Crystal, Symmetry, Case, Method, Mean atomic volume [Å³ per atom]
KCaAs, P4/nmm, -, mBEEF, 33.8
In3Ga2P2Sb3, C2, +0.8% biaxial strain in the (010) plane, HISS, 28.2
NbIrCo2, P4/mmm, +1.6% biaxial strain in the (110) plane, PET-OMat-S (machine-learned potential), 13.5
Cd2Zr3O8, C2/m, -, DFT-PBEsol, 14.0